| compound | symmetry | method | mean atomic volume [Å³ per atom] |
|---|---|---|---|
| RbLi2Sc3O6 | R3m | r2SCAN+rVV10 | 11.5 |